GeSi2N4(001) surface [P21/m, no. 11], 13.6 Å slab by RPBE+D3 -> IP 5.7 eV
fluorite-type platinum dialuminide, neutral interstitial carbon atom, 24-atom host supercell by DFT-PBEsol -> maximum atomic displacement in the host lattice 0.991 Å
YAlO3 (yttrium orthoaluminate) [R-3c, no. 167], nitrogen substitutional on oxygen, 16.7% N doping by DFT-PBE -> total spin magnetic moment of the cell 1 μB, maximum atom-resolved spin moment 0.519 μB
C15 Al2Sr, neutral strontium vacancy, 24-atom host supercell, Al-rich regime by LAK (remark: doubtful: it includes the strain energy of another functional's geometry) -> formation energy E_f 1.2 eV